Simulation summary

According to rev-vdW-DF2, adsorbed Al(CH₃CH(CH₂)CH₃)Br on Al₃Sc(111) with mixed Al/Sc termination (remark: this method missed its lab check) has a formation energy (against Al(s), HBr(g), CH4(g) and H2(g)) of -0.03 eV.